rock-salt NbC (Fm-3m), dilute Cm solute; r2SCAN meta-GGA; heat of solution of Cm on Nb's site: 0.27 eV; heat of solution of Cm on Nb's site at saturation: 0.98 eV; change of volume by one atom of Cm on Nb's site: 8.0 Å³; binding energy of Cm on Nb's site with a vacancy: 0.23 eV